half-Heusler TiIrAs in F-43m, valence-band holes; r2SCAN with spin–orbit coupling (remark: The undoped crystal's own electrons and holes change the coefficient by 10 μV/K or more up to 10¹⁸ per cm³ at 900 K, and the second set's often at heavier doping and lower temperature too. Those values hang on the gap, and on giving electrons and holes the same relaxation time. r2SCAN usually makes a gap too narrow. HSE06 gives these bands a gap of 1.42 eV); thermoelectric power (TEP) at 600 K with doping of 1e+18 per cubic centimetre: 634 μV/K; thermoelectric power (TEP) at 600 K with doping of 1e+19 per cubic centimetre: 436 μV/K; thermoelectric power (TEP) at 600 K with doping of 1e+20 per cubic centimetre: 248 μV/K; thermoelectric power (TEP) at 600 K with doping of 1e+21 per cubic centimetre: 114 μV/K
Ba2As6O11 in P1, valence-band holes; r2SCAN with spin–orbit coupling (remark: The holes are so heavy that they may hop rather than move in bands, which the calculation assumes); thermoelectric power (TEP) at 600 K with doping of 1e+18 per cubic centimetre: 731 μV/K; thermoelectric power (TEP) at 600 K with doping of 1e+19 per cubic centimetre: 533 μV/K; thermoelectric power (TEP) at 600 K with doping of 1e+20 per cubic centimetre: 334 μV/K; thermoelectric power (TEP) at 600 K with doping of 1e+21 per cubic centimetre: 133 μV/K
Bi2OSe2 in P4/nmm, holes; r2SCAN with spin–orbit coupling (remark: The undoped crystal's own electrons and holes change the coefficient by 10 μV/K or more up to 10¹⁹ per cm³ at 600 K and up to 10²⁰ at 900 K, and the second set's often at heavier doping and lower temperature too. Those values, of which some even have their sign reversed, hang on the gap, and on giving electrons and holes the same relaxation time. r2SCAN usually makes a gap too narrow. HSE06 gives these bands a gap of 0.48 eV); thermoelectric power (TEP) at 600 K with doping of 1e+18 per cubic centimetre: 4 μV/K; thermoelectric power (TEP) at 600 K with doping of 1e+19 per cubic centimetre: 310 μV/K; thermoelectric power (TEP) at 600 K with doping of 1e+20 per cubic centimetre: 165 μV/K; thermoelectric power (TEP) at 600 K with doping of 1e+21 per cubic centimetre: 89 μV/K
SrCaF4 in R-3m, valence-band holes; r2SCAN with spin–orbit coupling; thermoelectric power (TEP) at 600 K with doping of 1e+18 per cubic centimetre: 843 μV/K; thermoelectric power (TEP) at 600 K with doping of 1e+19 per cubic centimetre: 645 μV/K; thermoelectric power (TEP) at 600 K with doping of 1e+20 per cubic centimetre: 447 μV/K; thermoelectric power (TEP) at 600 K with doping of 1e+21 per cubic centimetre: 250 μV/K